HSE06 gives the Sb-vacancy pair (Sb_Ge–Vac_Ge) in Ge (germanium) (net spin 2 μB at charge -1 and 1 μB at charge -2) (remark: the spin is unsure; depends on the cell's size) a (-2/-1) CTL above the VBM of 0.36 eV and a (-2/-1) CTL below the CBM of 0.43 eV. DD-r2SCAN gives Ag on Si's site in 4H-SiC (space group P63mc) (in its lowest form at each charge) (remark: the spin is unsure; not checked against measurements) a (-1/0) CTL above the VBM of 1.66 eV, a pressure coefficient of the (0/-1) transition level relative to the valence band maximum of 3 meV/GPa and a pressure coefficient of EC − ε(0/-1) of 0 meV/GPa. HSE06 predicts that Zr on the Al site (Zr_Al) in AlAs (aluminum arsenide) (remark: less sure for a partly filled d or f shell; this method missed its lab check) has a (0/+1) CTL above the VBM of 1.52 eV and a (0/+1) CTL below the CBM of 0.57 eV. r2SCAN with HSE06 band edges predicts that C on the O site (C_O) in C-type dysprosia (remark: a charge may not be stable; the host's gap may be too narrow; 4f levels left out) has a (+2/+3) CTL above the VBM of 2.44 eV and a (+2/+3) CTL below the CBM of 3.02 eV. dielectric-dependent range-separated hybrid r2SCAN gives substitutional defect Ge_Mo in an unsupported 2H-MoS₂ sheet one monolayer thick (remark: such values missed their lab check) a (-2/-1) CTL above the VBM of 2.34 eV, a (-2/-1) CTL below the CBM of 0.41 eV and an absolute (-1/-2) transition level (vacuum level = 0) of -4.32 eV. r2SCAN+rVV10 + SOC gives Fe interstitial within a freestanding 2H-WSe₂ monolayer (remark: the same atoms are lower as another defect; such values missed their lab check) a (+1/+2) CTL above the VBM of -0.75 eV, a (+1/+2) CTL below the CBM of 2.16 eV, an absolute (+2/+1) transition level (vacuum level = 0) of -5.84 eV, a (0/+1) CTL above the VBM of 0.33 eV, a (0/+1) CTL below the CBM of 1.09 eV and an absolute (+1/0) transition level (vacuum level = 0) of -4.76 eV. DD-RSH-CAM predicts that a N interstitial (Nᵢ) in rhombohedral lithium niobate (space group R3c) (remark: a lower state may be missing; this method missed its lab check) has a (0/+2) CTL above the VBM of 3.48 eV, a (0/+2) CTL below the CBM of 2.82 eV, a (-1/0) CTL above the VBM of 4.16 eV, a (-1/0) CTL below the CBM of 2.13 eV, a (-3/-1) CTL above the VBM of 5.12 eV and a (-3/-1) CTL below the CBM of 1.17 eV. r2SCAN with HSE06 band edges + a polaron self-interaction correction gives Al on the Ga site (Al_Ga) in corundum-type gallium(III) oxide (remark: the host's gap may be too narrow) a (0/+1) CTL above the VBM of 0.75 eV and a (0/+1) CTL below the CBM of 3.89 eV. HSE06 predicts that substitutional defect Os_Mo in an unsupported 2H-MoTe₂ sheet one monolayer thick (remark: such values missed their lab check) has a (-1/0) CTL above the VBM of 1.28 eV, a (-1/0) CTL below the CBM of 0.29 eV and an absolute (0/-1) transition level (vacuum level = 0) of -3.94 eV. HSE06 gives P on N's site next to interstitial N in wurtzite GaN (space group P63mc) (in its lowest form at each charge) (remark: not checked against measurements) a (0/+1) CTL above the VBM of 1.88 eV, a pressure coefficient of the (+1/0) transition level relative to the valence band maximum of 22 meV/GPa and a pressure coefficient of EC − ε(+1/0) of 16 meV/GPa. DD-RSH-CAM gives B on N's site in wurtzite AlN (space group P63mc) a (-2/-1) CTL above the VBM of 4.24 eV and a (-2/-1) CTL below the CBM of 2.16 eV. HSE06 predicts that P on the N site (P_N) in ScAl₇N₈ (space group Cm) (an ordered alloy, on the 2a site with 4 Al neighbours at a mean 1.94 Å) (remark: an unsure finite-size correction; the host's gap may be too narrow) has a (+2/+6) CTL above the VBM of 0.67 eV and a (+2/+6) CTL below the CBM of 4.70 eV. r²SCAN predicts that a N interstitial (Nᵢ) in α-quartz silica (space group P3₂21) (in its lowest form at each charge) (remark: not checked against measurements) has a (-1/0) CTL above the VBM of 3.96 eV, a pressure coefficient of the (0/-1) transition level relative to the valence band maximum of -80 meV/GPa and a pressure coefficient of EC − ε(0/-1) of 173 meV/GPa. DD-RSH-CAM gives K on In's site in InAl7N8 (space group Cm) (an ordered alloy) a (-2/-1) CTL above the VBM of 3.00 eV and a (-2/-1) CTL below the CBM of 2.23 eV. r2SCAN with HSE06 band edges predicts that P on O's site in rutile TiO2 (space group P42/mnm) (remark: a charge may not be stable; an unsure finite-size correction; the host's gap is unsure; this method missed its lab check) has a (+5/+7) CTL above the VBM of 2.69 eV and a (+5/+7) CTL below the CBM of 0.69 eV. r2SCAN with HSE06 band edges gives a C interstitial (Cᵢ) in cubic yttria (remark: a lower state may be missing; a charge may not be stable; the host's gap may be too narrow) a (0/+1) CTL above the VBM of 3.41 eV, a (0/+1) CTL below the CBM of 2.25 eV, a (-1/0) CTL above the VBM of 3.60 eV and a (-1/0) CTL below the CBM of 2.05 eV.